orthorhombic CuIrMoV (Pmmm) by DFT-LDA -> formation energy per atom -0.1 eV per atom
tetragonal PbZnAg2Te4 (I-4) by DFT (PBEsol) -> formation energy per atom -0.1 eV per atom
monoclinic TeOBr2I2 (C2/m) by rMS-RPBEl (remark: doubtful: it includes the strain energy of another functional's geometry) -> formation energy per atom -0.1 eV per atom
orthorhombic In5N2PSb2 (Imm2) by MACE-MPA-0 (machine-learned potential) -> formation energy per atom 0.1 eV per atom
monoclinic ScY7O4 (C2) by DFT (r2SCAN) -> formation energy per atom -2.1 eV per atom
tetragonal TiCu4Te4 (I-42m) by DFT (r2SCAN) -> formation energy per atom -0.4 eV per atom
rhombohedral KB2NbO6 (R-3) by MACE-MPA-0 (machine-learned potential) -> formation energy per atom -2.6 eV per atom
orthorhombic GaHg2CsSe4 (I222) by SevenNet-0 (machine-learned potential) -> formation energy per atom -0.6 eV per atom
tetragonal Hg2CuBSe4 (I-4) by MACE-MPA-0 (machine-learned potential) -> formation energy per atom -0.1 eV per atom
tetragonal RuNbK2O6 (P4/mmm) by hybrid DFT (HSE06) (remark: doubtful: it includes the strain energy of another functional's geometry) -> formation energy per atom -1.9 eV per atom
RhSn2 (I4/mcm) by DFT (r2SCAN) -> formation energy per atom -0.4 eV per atom
hexagonal In2Al3ZnCa3 (P-62m) by SevenNet-0 (machine-learned potential) -> formation energy per atom -0.3 eV per atom